* amorphous In2O3, O atom (bonded to 4 In at 2.08 to 2.27 Å), pristine structure from quench run 4: r2SCAN with semicore states (remark: such values missed their lab check; a learned potential made the glass) oxygen-17 quadrupolar coupling C_Q -2.88 MHz
* hydrogen interstitial (H_i) in amorphous In-Ga oxide with In:Ga = 1:5, E_F at the CBM, referenced to ½H2: HSE06 (remark: a learned potential made the glass; not checked against measurements) site-to-site standard deviation of the formation energy in charge state +1 0.29 eV, SD over sites of the formation energy E_f in the -1 charge state (non-hydride configurations excluded at -1) 0.26 eV
* gas-phase dissociation Zr(SiH3)(OMe)3 → Zr(OMe)3 + SiH3: B2GP-PLYP-D3(BJ)//ωB97X-D3(BJ) (remark: not checked against measurements) bond dissociation energy (BDE) at 0 K 2.70 eV
* gas-phase DEA reaction TeO2Cl + e⁻ → TeO2⁻ + Cl: ωB97M-V//ωB97X-D3(BJ) (remark: not checked against measurements) reaction threshold energy from thermochemistry at 0 K -1.04 eV
* rutile-structured TiO2 with 2 aluminum substituted for titanium and 1 missing oxygen atom per 8 formula units, lowest-energy configuration in the search, zero-stress geometry, symmetry Cm, a ≤ b along the parent rutile axes: LDA (remark: the same calculation in PBEsol on the r2SCAN+rVV10 structure missed its lab check; a lower form of the rutile cell exists) a-axis high-frequency permittivity ε_∞ 5.63, electronic dielectric constant ε_∞ along b 5.63, optical permittivity ε_∞ along c 6.55
* InGaZnO4 in a low-density amorphous state at 5.24 g/cm³, In atom (neighbours O at 2.08, 2.09, 2.21, 2.23, 2.29 and 2.56 Å; nearest metal Zn at 2.84 Å; 5.76 Å from the defect) at an O vacancy (charge +1; the missing O was bonded to 1 In, 1 Ga and 1 Zn; nearest metals In at 2.3 Å, Zn at 2.6 Å, Zn at 2.8 Å, Ga at 2.9 Å and In at 3.1 Å): LAK on r2SCAN geometries (remark: not checked against measurements; a learned potential made the glass; it may ionize in a larger cell; the isotropic part lacks core polarization; this form is never the stable one in HSE06) ¹¹⁵In hyperfine tensor average (A_xx + A_yy + A_zz)/3 66.1 MHz, ¹¹⁵In hyperfine coupling tensor principal component (smallest in magnitude) 65.6 MHz, ¹¹⁵In hyperfine interaction along the principal axis of second-strongest coupling 65.7 MHz, ¹¹⁵In hyperfine coupling tensor principal component (largest in magnitude) 66.9 MHz
* monoclinic Ga2O3, Mn on the Ga site, charge +1, spin 3/2, on the Ga site with 6 O at a mean 2.00 Å, about Cs symmetry, nucleus: Ga with 6 O at 1.92 to 2.13 Å, 3.06 Å from the atom with the most spin, mean of 2 alike: r2SCAN on HSE06 geometries (remark: the isotropic part lacks core polarization; in a test radical the isotropic part was over 25% off the all-electron value) gallium-69 contact hyperfine constant 20.5 MHz, anisotropic part (A∥ − a_iso)/2 of the ⁶⁹Ga hyperfine interaction 1.21 MHz
* clean (0001) surface of ruthenium, RuO4 adsorbed on a full inhibitor layer of pivalic acid (bound by tBuCOOH → C5H9O2* + ½ H2; 3.8 per nm²), 1.57 nm² slab cell, gas phase at 10 Pa: transition-state theory on optB88-vdW//r2SCAN+rVV10 (remark: not checked against measurements; its electronic state is in doubt; the inhibitors move aside, over an unknown barrier; with estimated vibrations) log10(equilibrium coverage) of the molecularly adsorbed species at 250 °C, as a fraction of sites and with reactions neglected 0.0
* gas-phase reaction RhCp(CO)(PF3) → RhCp(CO) + PF3: PBE0-D3(BJ) length of the Rh-P bond to the dissociating ligand before dissociation 2.127 Å, total Wiberg-Mayer bond order to the leaving ligand 0.89, k_rel (relaxed force constant) of the bond undergoing dissociation 282 N/m, Bader charge of the leaving ligand in the reactant 0.07 e, vertical electronic dissociation energy (unrelaxed fragments) 254 kJ mol⁻¹
* the Σ17 (530)[001] symmetric tilt grain boundary in CsCl-type RhAl: PBEsol + Landauer transport (remark: the same calculation in r2SCAN missed its lab check on pure metals' clean boundaries) specific resistance 3.21 fΩ m², R̄ 58.6 %, Landauer G/A 0.1822 ×10¹⁵ S/m²
* Al-for-Ta substitution in amorphous Ta50Si20N30, site-averaged: PBEsol on r2SCAN geometries (remark: not checked against measurements; a learned potential made the glass) energy of substitution with Al and Ta chemical potentials taken from the bulk elements 0.87 eV
* nitrided SiO2 on Si0.75Ge0.25(110) strained to Si, Si atom (bonded to 1 O at 1.64 Å and 3 Si at 2.33 to 2.36 Å; 1.0 Å into the Si0.75Ge0.25 from the interface) in a stack: HSE06 ΔSCF (remark: atoms' shifts narrowly missed their lab check; one small model of the interface; the frozen core made Si's shifts 12% too large in test molecules) Si 2p core-level shift with respect to the mean binding energy in the Si0.75Ge0.25 interior 0.82 eV
* α-cristobalite SiO2(101) with 4.9 Si-H per nm², etch step (*O)3SiH + HF(g) + HF(g) → (*O)2SiHF + *OH + HF(g) (HF breaking the Si-O back bond, with a second HF as the proton's relay), 1.63 nm² cell: transition-state theory on HSE06-D3(BJ)//r2SCAN+rVV10 with a CCSD(T) cluster correction (remark: r2SCAN+rVV10 missed its lab check on barriers) common logarithm of the rate coefficient in s⁻¹ for crossing the barrier from the adsorbed state at 25 °C -5.8, common logarithm of the rate coefficient in s⁻¹ for crossing the barrier from the adsorbed state at 250 °C 1.4, common logarithm of the rate coefficient in s⁻¹ for crossing the barrier from the adsorbed state at 600 °C 5.1
* gaseous NbF5(AsH3), name: (arsine)pentafluoroniobium: ωB97X-D3(BJ) center-to-ligand d_min(Nb–F) 1.839 Å, longest Nb–F distance from the central atom to a ligand 1.873 Å, Nb–As interatomic distance 2.830 Å, smallest angle between Nb–As and Nb–F bonds at the same Nb atom 79 deg, widest As–Nb–F angle 179 deg, smallest fluorine–niobium–fluorine angle 88 deg
* θ-TaN (#187), Zn on the Ta site: r2SCAN (remark: not checked against measurements) lowest principal value of the force dipole tensor (positive when it dilates the crystal) -5.9 eV, median of the three elastic dipole tensor eigenvalues (positive when the crystal tends to expand) 1.1 eV, maximum eigenvalue of the elastic dipole tensor P_ij (positive = expansive) 1.1 eV
* H interstitial near where Al2O3 meets the (0001) face of Al0.25Ga0.75N, 1.4 Å into the amorphous Al2O3 from interface 1, the Ga face, (0001), of Al0.25Ga0.75N against Al2O3, bonded to 1 H at charge +1, bonded to 1 Al + 1 Ga at charge -1: TASK (remark: one site in one model; a metastable level in HSE06; the defect moves or rebonds away from this site; its depth differs with its charge; the same calculation in HSE06 missed its lab check) trap energy E_T − E_V for the 0/-1 transition, with respect to the Al0.25Ga0.75N valence band 2.25 eV
* amorphous In-Ga-Zn oxide (In:Ga:Zn = 4:1:1), O atom (bonded to 3 In and 1 Ga; 2.55 Å from the defect) at interstitial H (charge -1; as a hydroxyl; nearest metals Ga at 2.4 Å, In at 2.6 Å, In at 2.7 Å, In at 2.8 Å and In at 3.2 Å): HSE06 on r2SCAN geometries (remark: such values missed their lab check; a learned potential made the glass; metals trap two of the electrons, and in HSE06 such forms are almost never as stable as charge +1; includes a lasting rearrangement of the glass) oxygen-17 quadrupolar coupling C_Q 2.57 MHz
* regular Al-O bond near the a-Al2O3/a-In3GaZn2O8 interface, 0.1 Å into the amorphous In3GaZn2O8 from interface 1, total charge 0, reaction: Al-O + H2 → Al-H + H-O: r2SCAN+rVV10 (remark: one path at one site in one model; not checked against measurements) forward reaction barrier 2.19 eV, backward barrier 0.97 eV, reaction energy 1.22 eV
* MoS2 monolayer with an O adatom density of 2.9 nm⁻², reaction 1/2 O2(g) → O(surface), periodic surface cell, 1.40 nm² in area: r2SCAN+rVV10 (remark: not checked against measurements; this coverage is unstable against its neighbours, or a lower structure was missed) mean differential reaction energy over the range from zero to this coverage -0.52 eV, mean energy of reaction for raising the coverage from 0.7 per nm² to this value -0.51 eV
* Br-covered Ir(111) at a coverage of 15.7 Br atoms/nm², starting from the clean surface, reaction 1/2 Br2(g) → Br(surface), periodic surface cell, 0.76 nm² in area: RPBE//r2SCAN+rVV10 (remark: r2SCAN+rVV10 missed its lab check; a rebuilt layer, which a real surface needn't reach) mean differential reaction energy over the range from zero to this coverage -0.44 eV, mean energy of reaction for raising the coverage from 11.8 per nm² to this value 0.02 eV
* clean Ge(001)-2×1, reaction Si2H6(g) → Si2H5* + H* (dissociative adsorption; Si2H5 goes to the Ge atom and H to the Si atom) at the two atoms of one dimer (bare Ge and bare Si), 2.56 nm² cell: RPBE//r2SCAN+rVV10 (remark: not checked against measurements) E_ads before reaction (negative = bound) 0.24 eV, reaction energy relative to the separated reactants -1.12 eV
* gaseous HfCl3(NEt2), name: trichloro(diethylamido)hafnium: ωB97M-V//ωB97X-D3(BJ) N(2p) character of the hole left by vertical ionisation 63 %, C(2p) character of the hole left by vertical ionisation 10 %, H(1s) character of the hole left by vertical ionisation 9 %, Hf(5d) character of the hole left by vertical ionisation 9 %, Cl(3p) character of the hole left by vertical ionisation 6 %, r.m.s. radius of the orbital that loses an electron on vertical ionisation 1.7 Å
* amorphous HfO2 with 6.7 OH per nm², reaction [C6H6N]* + HfI4 → I* + [C6H6N]HfI3 at a full inhibitor layer of aniline (bound by aniline + OH* → C6H6N* + H2O; 4.2 per nm²), 1.19 nm² cell, gas at 10 Pa: transition-state theory on r2SCAN+rVV10 (remark: not checked against measurements; from a constrained structure, not a true saddle; one patch of a glass that a learned potential made; with estimated vibrations) common logarithm of the net per-site reaction rate in s⁻¹ at 150 °C, competition from other reactions ignored -11.7, common logarithm of the net per-site reaction rate in s⁻¹ at 250 °C, competition from other reactions ignored -9.9, common logarithm of the net per-site reaction rate in s⁻¹ at 350 °C, competition from other reactions ignored -8.6
* the gas-phase ion-pair formation e⁻ + HfH(iPr)3 → HfH(iPr)2⁺ (rearranged) + iPr⁻ + e⁻: ωB97M-V//ωB97X-D3(BJ) (remark: not checked against measurements) reaction threshold energy from thermochemistry at 0 K 8.81 eV
* the gas-phase dissociation TaCl4Br⁻ → TaCl3Br + Cl⁻: ωB97M-V//ωB97X-D3(BJ) (remark: not checked against measurements) 0 K dissociation energy 2.68 eV
* SiO2/4H-SiC (polar faces, model 2), C atom (bonded to 4 Si at 1.74 to 1.84 Å; 2.2 Å from the defect's centre; 1.8 Å into the 4H-SiC from the interface at the Si face (0001) of 4H-SiC) at a C dangling bond (backed by three Si, a C adatom over a second-layer C) (charge 0; spin moment 1 μB; 0.4 Å into the amorphous SiO2 from the interface at the Si face (0001) of 4H-SiC) in a stack: r2SCAN ΔSCF on HSE06 geometries (remark: atoms' shifts narrowly missed their lab check; one small model of the interface; the mean of any spin-split line) C 1s CLS vs. the same atom with the defect absent 0.27 eV
* CoSi2 (#225), isolated 0.61 nm thick (111) slab, 6-atomic-layer slab, Si-terminated on both sides, unrelaxed spacing of 0.77 Å to the subsurface Co layer, ordered Cl adlayer of 8.2 atoms/nm² on the top surface: RPBE on rescaled r2SCAN geometries (remark: this method missed its lab check on elements' work functions) work function Φ averaged over both faces 4.83 eV
* amorphous Ga-Zn oxide (Ga:Zn = 1:1), Ga atom (with a share of the trapped electrons; neighbours O at 1.88, 1.90 and 1.98 Å; nearest metal Zn at 2.33 Å; 4.4 Å from the defect) at interstitial H (charge -1; as a hydroxyl; nearest metals Zn at 2.3 Å, Ga at 2.3 Å, Ga at 2.5 Å, Ga at 3.2 Å and Zn at 3.3 Å): r2SCAN (remark: such values missed their lab check; a learned potential made the glass; it may ionize in a larger cell; metals trap two of the electrons, and in HSE06 such forms are almost never as stable as charge +1; includes a lasting rearrangement of the glass) C_Q(⁷¹Ga) -21.1 MHz, η_Q 0.21
* gas-phase dissociative electron attachment e⁻ + SnF4(NMe3) → SnF4⁻ + NMe3: ωB97M-V//ωB97X-D3(BJ) (remark: not checked against measurements) reaction threshold energy from thermochemistry at 0 K -1.00 eV
* amorphous Si3N4 surface with 4.3 NH2 nm⁻² and 4.3 NH nm⁻², reaction [CH3O3S]* + MoCl5 → Cl* + [CH3O3S]MoCl4 at a full inhibitor layer of methanesulfonic acid (bound by MeSO3H + NH2* → CH3SO3* + NH3; 3.4 per nm²), less one molecule per cell,, 1.16 nm² of surface per supercell: r2SCAN+rVV10 (remark: not checked against measurements; its edge-sharing tetrahedra may be unusually reactive; one patch of a glass that a learned potential made; the slab has a lower form) energy change of reaction from isolated reactants to adsorbed products -0.11 eV, reaction energy including product desorption, relative to the separated reactants 0.41 eV
* amorphous In-Zn oxide (In:Zn = 5:1), O atom (bonded to 4 In; 3.10 Å from the defect) at interstitial H (charge -1; as a hydroxyl; nearest metals In at 2.5 Å, In at 2.6 Å, In at 2.6 Å, In at 2.7 Å and In at 3.0 Å): LAK on r2SCAN geometries (remark: such values missed their lab check; a learned potential made the glass; it may ionize in a larger cell; metals trap two of the electrons, and in HSE06 such forms are almost never as stable as charge +1; includes a lasting rearrangement of the glass) oxygen-17 quadrupolar coupling C_Q -3.12 MHz
* gas-phase reaction MgCp(iPr) → MgCp + iPr: a collision-limit estimate on r2SCAN-D4//PBE0-D3(BJ) (remark: not checked against measurements) log10 of an upper bound on the high-pressure rate constant in s⁻¹ at 200 °C -2.3, log10 of an upper bound on the high-pressure rate constant in s⁻¹ at 300 °C 1.3, log10 of an upper bound on the high-pressure rate constant in s⁻¹ at 400 °C 3.8